Simulation summary

tetragonal Co2CsAs2 (I4/mmm), compare: mixture; PBE; DFT-PBE atomic volume: 21.99 Å³/atom; formation energy (DFT-PBE): -0.390 eV atom⁻¹
EuPb (P4/mmm); r2SCAN; computed Eg: 0.00 eV
Ca2BeSc2N4 (I4/mmm); r2SCAN; net spin moment: 0.00 μB/atom
cubic AgMg3 (Fm-3m); r2SCAN; ρ: 3.83 g/cm³; formation energy ΔEcp relative to the most competing phases: 45 meV atom⁻¹; cohesive energy Ec: 2.08 eV atom⁻¹; D(EF): 0.25 per eV per atom
tetragonal Ni4La3P4O2 (I4/mmm); r2SCAN; computed Eg: 0.00 eV; vs measured: band gap = 0 eV (a metal, no gap)
tetragonal ReAgO4 (I41/amd); r2SCAN; computed Eg: 3.06 eV
CrTiO3 (Cc); r2SCAN+U+rVV10; E_f: -2.76 eV atom⁻¹
trigonal KB2O3F (P3); r2SCAN; shear modulus of elasticity: 36 GPa; tensile modulus: 88 GPa
monoclinic Ti2SrBaO6 (Cm); r2SCAN; ρ: 5.55 g/cm³; formation energy ΔEcp relative to the most competing phases: 2 meV atom⁻¹; cohesive energy Ec: 6.45 eV atom⁻¹
Na2Ni5Co2O14 (C2); r2SCAN+rVV10; ρ: 4.84 g/cm³; formation energy ΔEcp relative to the most competing phases: 13 meV atom⁻¹; cohesive energy Ec: 4.55 eV atom⁻¹
BeBO2F (P-6m2); r2SCAN; E_f: -2.86 eV atom⁻¹
spinel Co2ZnO4, nonmagnetic calculation; r2SCAN+U; ρ: 6.25 g/cm³